Calculated properties

BiSbTe3, neutral antisite Te on the Bi sublattice in a sheet, simulation box of 35 atoms; r2SCAN+D3(BJ) (remark: doubtful); net μ_spin per cell: 0.500 Bohr magnetons; maximum local spin moment: 0.095 Bohr magnetons